HSE06 hybrid DFT gives the (010) facet of V2CdO6 in C2/m, #12 (5.4 Å film) a calculated band-gap energy of 4.16 eV.